Simulation summary

Task: estimate the HSE06 on r2SCAN geometries result for an O atom (bonded to 1 In and 2 Ga; 2.70 Å from the defect) at an O vacancy holding one H (charge +1; as H on metal; the missing O was bonded to 2 In and 2 Ga; nearest metals In at 2.0 Å, Ga at 2.3 Å, In at 2.3 Å, Ga at 2.4 Å and In at 2.9 Å) in a-InGaZnO (In:Ga:Zn = 3:2:1) (remark: such values missed their lab check; a learned potential made the glass; the sign means little, as η is near 1).
Answer: ¹⁷O QCC (C_Q) 4.94 MHz

Task: estimate the DFT-r2SCAN result for slip by 1/6[11-2] on (111) in cubic aluminum antimonide (F-43m) (cut through the narrowly spaced double layer, i.e. the glide set).
Answer: slip vector magnitude 2.522 Å

Q: What does transition-state theory on RPBE//r2SCAN+rVV10 give for the reaction SiH4(g) → SiH3* + H* (dissociative adsorption; SiH3 goes to the Ge atom and H to the Si atom) at two neighbouring rebonded atoms at a step's foot (bare Si and bare Ge) on Si(001)-(2×1):H surface with SB steps of the rebonded type, bare only at the reaction site (periodic surface cell, 4.73 nm²) (remark: r2SCAN+rVV10 missed its lab check on barriers)?
A: The decadic logarithm of the rate per available site in 1/s, from the gas phase over the barrier, at 1 Torr and 400 °C is 2.6, the decadic logarithm of the rate per available site in 1/s, from the gas phase over the barrier, at 1 Torr and 600 °C is 2.7, the decadic logarithm of the rate per available site in 1/s, from the gas phase over the barrier, at 1 Torr and 800 °C is 2.9 and the decadic logarithm of the rate per available site in 1/s, from the gas phase over the barrier, at 1 Torr and 1000 °C is 3.0.

Task: estimate the HSE06-D3(BJ)//r2SCAN+rVV10 result for the reaction O-H* + Ru(C6H6)(chd) → O-Ru(chd)(C6H6·H)* (Ru(C6H6)(chd) = (benzene)(1,3-cyclohexadiene)ruthenium) on amorphous TiO2 with 4.1 OH per 100 Å² of surface (simulation cell cross-section 1.46 nm²) (remark: not checked against measurements; one patch of a glass that a learned potential made).
Answer: reaction energy before product desorption, relative to the separated reactants, with the surface annealed -1.00 eV

Task: estimate the r2SCAN+rVV10 result for wurtzite AlN:Zr with 6.25% cation-site substitution and 2.08% of cation sites vacant for charge compensation ((0001) film, εxx = εyy = 0%, single SQS cell (Al44Zr3N48), single ferroelectric domain) (remark: not checked against measurements).
Answer: e33 piezoelectric coefficient 2.09 C m⁻², e31 piezoelectric coefficient -0.62 C m⁻², e15 piezoelectric coefficient -0.28 C m⁻² and piezoelectric modulus e31,f of a laterally clamped film -1.35 C m⁻²

Task: estimate the HSE06 band edges on the r2SCAN+rVV10 line-up result for an orthorhombic (Pca2_1) ZrO2(111) ferroelectric capacitor with W-terminated WN(0001) electrodes at zero bias (6 cation layers thick, NiAs-type WN strained to match the film, abrupt interfaces, single domain, polarization referenced to cubic fluorite) (remark: this method missed its lab check).
Answer: Φn (P pointing away from the interface) 1.61 eV, electron Schottky barrier height with polarization pointing toward the interface 2.22 eV, hole injection barrier at the electrode from which the polarization points away 3.90 eV and depth of the valence-band maximum below the electrode Fermi level (P toward the interface) 3.29 eV

Q: What does B2GP-PLYP-D3(BJ)//ωB97X-D3(BJ) give for dissociative electron ionisation of an isolated GeF2(OH) molecule into GeF(OH)⁺, atomic fluorine and 2 outgoing electrons (remark: not checked against measurements)?
A: The thermochemical threshold at 0 K is 13.50 eV.

Q: What does DFT-HSE06 give for Cu3Au-type Cu3Pd (r2SCAN lattice parameters and atomic positions)?
A: The ρ₀λ product (constant mean free path approximation) is 8.76 ×10⁻¹⁶ Ω m².

Q: What does DFT-HSE06 give for a substitutional hafnium impurity at the aluminum site in CuAu-ordered Ga0.5Al0.5As (atomically ordered alloy) (remark: this method missed its lab check)?
A: The most positive stable charge state is 1 e and the lower limit of the stable charge states is 0.00 e.

Q: What does detailed balance with unit sticking on rev-vdW-DF2 give for Si2H6 adsorbed on the W(110) surface (remark: this method missed its lab check on binding energies; an adsorbate has partly split)?
A: The desorption rate constant at 200 °C, log10(k/s⁻¹) is -32.5, the desorption rate constant at 300 °C, log10(k/s⁻¹) is -23.7 and the desorption rate constant at 400 °C, log10(k/s⁻¹) is -17.6.

Q: What does RPBE on rescaled r2SCAN geometries give for a free-standing 1.78 nm thick (11-20) film of hexagonal molybdenum phosphide (P-6m2) (11 monolayers, 300 K, transport along [0001]) (remark: not checked against measurements; functionals differ widely on its moments)?
A: The ballistic conductance per unit width for a Fermi level shift of -0.2 eV is 11.5 G₀/nm, the ballistic conductance per unit width for a Fermi level shift of -0.1 eV is 11.0 G₀/nm, the ballistic conductance per unit width for a Fermi level shift of +0.1 eV is 13.4 G₀/nm and the ballistic conductance per unit width for a Fermi level shift of +0.2 eV is 13.4 G₀/nm.

Q: What does PBE0-D3(BJ) give for the gas-phase reaction Sn(nBu)Cl3 → SnHCl3 + C4H8 (C4H8: 1-butene) (remark: not checked against measurements)?
A: The ΔH‡_298K for a single step is 277.2 kJ/mol and the Δ‡S (one step, 298 K, 1 bar) is -11 J/(mol K).